1. monoclinic Rb₂SiS₃ (C2/m), potassium replacing rubidium (5-fold site), 1/12 substitution: r2SCAN+rVV10 energy of substitution 0.1 eV
2. Sn2Se3 (Cc, #9), neutral Va_Sn center (4-fold site), 30-atom cell: LDA theoretical max. energy gap near E_F 0.609 eV, theoretical energy gap between occupied and unoccupied states 0.609 eV
3. (110)-oriented Sr4Cu2Al3 surface (C2/m, #12), 7.8 Å film: r²SCAN mean nearest-neighbour distance 2.739 Å, slab thickness between the outermost nuclei 7.008 Å, separation of the closest pair of atoms 2.355 Å
4. CuAsO2 (P-1, #2), sheet, 1 layer: rVV10 m_e* 1.20 m₀